First-principles data

Co4Ge4V3W in Pm
functional: MACE-MPA-0 (machine-learned potential)
transverse speed of sound in a polycrystal: 2.414 km/s
elastic Debye temperature: 345.1 K

Ag2Co2Cu in C2/m
functional: HSE12s
density of states within about 0.2 eV of the Fermi level: 0.300 states/eV per atom
spin polarisation near the Fermi level: -30.92 %
largest spin moment on one atom: 2.366 μB

AlAs2Ga3Sb2 in Amm2
functional: DFT (r2SCAN)
energy of formation: -0.33 eV/atom

As5In7Sb2 in Cm, sulfur replacing arsenic (site 1 of 5), 1 in 15
functional: hybrid DFT (HSE06)
remark: doubtful
substitution energy: 0.11 eV

Pd3Sc2Zr in P4/mmm
functional: PET-OMAD-S (machine-learned potential)
energy of formation: -0.80 eV/atom

double perovskite Ba2MoO6Y, lanthanum replacing yttrium, 1 in 4
functional: hybrid DFT (HSE06)
substitution energy: 1.34 eV

YAgSe2 in P-3m1, (11-20) surface, 8.0 Å film
functional: DFT (PBEsol)
surface energy: 0.63 J/m2

Fe3Ti2Zr in P4/mmm
functional: DFT (PBEsol)
volume: 13.4 Å³/atom

Ag2CaZn2 in I4/mmm, neutral silver vacancy defect, 25-atom cell, from the pure elements
functional: DFT (r2SCAN)
defect formation energy: 0.95 eV

La4PdZn(101) slab in P4/mcc, 9.3 Å film
functional: WC
calculated band gap: 0.00 eV

NTaV in P3m1, neutral nitrogen self-interstitial, 27-atom cell, from the pure elements
functional: PET-OMat-S (machine-learned potential)
defect formation energy: -1.03 eV

AlIn3Mg2Te8 in C2
functional: sX-LDA
hole mass (harmonic mean over directions): 0.597 m_e